With r²SCAN, we obtain for hexagonal Ge1 Ni2 Sr1 (P6_3/mmc, #194) (species: Sr) an energy to give off solid Sr of 0.57 eV per Sr atom and a weight loss as strontium in the first decomposition step of 21.0 %.